Calculated properties

Q: What does PET-MAD-S 1.6+D3(BJ) (machine-learned potential) give for Cs2CaH2F2 (I4/mmm) (at 2 GPa)?
A: The frequency of the lowest Γ-point optical mode (negative values denote imaginary frequencies) is 57.90 1/cm.

Task: estimate the r2SCAN result for Cu8 Sc2 Ti1 Zr1 (No. 139).
Answer: frequency of the lowest Γ-point optical mode (negative values denote imaginary frequencies) 37.67 1/cm

Task: estimate the LDA result for ordered In0.5Al0.5Sb (No. 160) (uniaxial strain ε = +1.6% along [11-20]).
Answer: frequency of the lowest Γ-point optical mode (negative values denote imaginary frequencies) 29.76 1/cm

Q: What does HSE06 give for Al2 Ti1 (No. 65) (under +2.25% shear between [100] and [001])?
A: The frequency of the lowest Γ-point optical mode (negative values denote imaginary frequencies) is 223.3 1/cm.

Q: What does MACE-MPA-0+D3(BJ) (machine-learned potential) give for Cd3 Mg2 Se2 Te3 (No. 160)?
A: The frequency of the lowest Γ-point optical mode (negative values denote imaginary frequencies) is 18.46 1/cm.

Q: What does PET-OMat-S (machine-learned potential) give for Co1 In1 Mg2 Zn2 (No. 12)?
A: The frequency of the lowest Γ-point optical mode (negative values denote imaginary frequencies) is 32.71 1/cm.

Task: estimate the HSE06 result for VMnCd (I4mm).
Answer: frequency of the lowest Γ-point optical mode (negative values denote imaginary frequencies) 135.2 1/cm

Q: What does PET-OMAD-S (machine-learned potential) give for ordered Ga0.75Al0.25As (No. 156)?
A: The frequency of the lowest Γ-point optical mode (negative values denote imaginary frequencies) is 44.73 1/cm.

Task: estimate the PET-OMat-S (machine-learned potential) result for Hg1 Sn1 Sr1 (No. 186).
Answer: frequency of the lowest Γ-point optical mode (negative values denote imaginary frequencies) 53.77 1/cm

Task: estimate the r2SCAN result for Ga1 P1 Pt5 (No. 123) (uniaxial strain ε = -1.5% along [110]).
Answer: frequency of the lowest Γ-point optical mode (negative values denote imaginary frequencies) 58.10 1/cm

Q: What does HSE06 give for Al1 As1 Ga2 N2 (No. 156)?
A: The frequency of the lowest Γ-point optical mode (negative values denote imaginary frequencies) is 74.70 1/cm.

Task: estimate the r2SCAN result for Ge1 Hf2 N1 (No. 194) (biaxially strained by +2.4% in the (0001) plane).
Answer: frequency of the lowest Γ-point optical mode (negative values denote imaginary frequencies) 65.25 1/cm

Q: What does BLYP+SOC give for AcSCl (F-43m)?
A: The frequency of the lowest Γ-point optical mode (negative values denote imaginary frequencies) is 132.5 1/cm.

Task: estimate the PBEsol result for Li3 Na1 S4 Sr2 (No. 8).
Answer: frequency of the lowest Γ-point optical mode (negative values denote imaginary frequencies) 93.85 1/cm, ε∞ (isotropic average) 4.300 and direction-averaged n(0) 2.074

Task: estimate the PBEsol result for Cs1 La1 O8 S2 (No. 164).
Answer: frequency of the lowest Γ-point optical mode (negative values denote imaginary frequencies) -34.12 1/cm, ε∞ (isotropic average) 2.469, direction-averaged n(0) 1.571 and optical anisotropy Δn (ne − no) -0.027

Q: What does r2SCAN give for γ′-Fe3PdN?
A: The frequency of the lowest Γ-point optical mode (negative values denote imaginary frequencies) is 160.6 1/cm.